Computed values

Task: estimate the ωB97M-V//r2SCAN+rVV10 with a CCSD(T) cluster correction result for the etch step (*O)3Si(OH) + HF(g) + NH3(g) → (*O)3SiF + H2O(g) + NH3(g) (HF replacing OH, with NH3 as the proton's relay) on amorphous SiO2 with an OH coverage of 4.1 nm⁻² (Si site with initial Si–O bond lengths of 1.59, 1.61, 1.64 and 1.65 Å, cell area 1.45 nm²) (remark: r2SCAN+rVV10 missed its lab check on barriers; one patch of a glass that a learned potential made; one site of one small amorphous model; the saddle covers only part of the step; the surface is metastable, as it has a lower form).
Answer: intrinsic barrier from the adsorbed state 1.05 eV, relative energy of the transition state, with the separated reactants as zero -0.48 eV, reverse activation energy from the adsorbed products 0.99 eV and overall barrier including desorption (largest rise from any state to a later one) 1.18 eV

Q: What does rev-vdW-DF2//r2SCAN+rVV10 give for the etch step H(g) → H (on the site's own Si), with the surface's Si-Si (the named bond) parted (the first reaction of H• near the Si-Si back bond of (*Si)2SiCl2; once the site has reacted with 1 Cl2) on Si(111) with one Cl on each top Si atom (surface area of 1.15 nm² per cell) (remark: r2SCAN+rVV10 missed its lab check on barriers; an adsorbed atom starts beneath the surface; another bond may react more easily; includes the strain of a crowded layer; semilocal DFT tends to lower or remove radicals' barriers; the path was followed in a higher electronic state)?
A: The intrinsic barrier from the adsorbed state is 0.12 eV, the relative energy of the transition state, with the separated reactants as zero is 0.05 eV and the overall barrier (largest rise from any state to a later one) is 0.12 eV.

Task: estimate the RPBE//r2SCAN+rVV10 result for the reaction Cl* + H* → HCl(g) (recombinative desorption) at neighbouring atoms of two dimers in one row (Si-Cl and Si-H) on Si(001)-(2×1) with spectator H adatoms and a single Ge atom buried directly below the reaction site (A = 2.36 nm² per surface cell) (remark: r2SCAN+rVV10 missed its lab check on barriers; the products lie above the transition state).
Answer: ΔE‡ 2.72 eV and overall energy barrier including desorption (largest rise from any state to a later one) 2.85 eV

Task: estimate the rev-vdW-DF2//r2SCAN+rVV10 result for the reaction APTES → C9H22NO3Si* + H* (by N-H scission; APTES = (3-aminopropyl)triethoxysilane) on amorphous Al2O3 with 7.2 OH/nm² (A = 1.11 nm² per cell) (remark: r2SCAN+rVV10 missed its lab check on barriers; crowded by its periodic images; one patch of a glass that a learned potential made; the slab has a lower form).
Answer: transition-state energy relative to the adsorbed state 1.48 eV and transition-state level, with the zero of energy at the separated reactants -0.60 eV

Task: estimate the r2SCAN on r2SCAN+rVV10 geometries result for the reaction Si-N + H2 → Si-H + H-N of one molecule with one Si-N bond in vitreous Si3N4 (for the bond with the lowest-energy transition state found) (remark: barely checked against measurements; a learned potential made the glass; probably about 0.2 eV too low, to judge by coupled cluster on molecules).
Answer: activation energy relative to the molecule's lowest-energy state next to the bond 0.64 eV

Task: estimate the optB88-vdW//r2SCAN+rVV10 result for the reaction [C5HF6O2]* + MoCl5 → Cl* + [C5HF6O2]MoCl4* at a full inhibitor layer of hexafluoroacetylacetone (enol) (bound by Hhfac → C5HO2F6* + ½ H2; 2.8 per nm²) on bare (100) face of TiN (A = 1.78 nm² per cell) (remark: not checked against measurements; from a constrained structure, not a true saddle; the adsorbed precursor is ionized, so this holds only at about one per cell).
Answer: transition-state energy relative to the adsorbed state 3.56 eV

Q: What does rev-vdW-DF2//r2SCAN+rVV10 give for the reaction SiH2Cl2(g) → SiHCl2* + H* (dissociative adsorption) at the two atoms of one dimer (bare Ge and bare Ge) on bare Ge(001)-2×1 surface (A = 2.56 nm² per surface cell) (remark: r2SCAN+rVV10 missed its lab check on barriers)?
A: The forward reaction barrier from the adsorbed state is 0.61 eV, the ΔE‡ measured from the infinitely separated reactants is 0.21 eV, the energy barrier of the reverse step is 1.53 eV and the overall energy barrier (largest rise from any state to a later one) is 0.61 eV.